With r2SCAN, we obtain for La3Ir2Cu3 (space group Cmcm, orthorhombic) an interband ε2 (3 eV) of 14 and an interband ε2 (5 eV) of 6.6.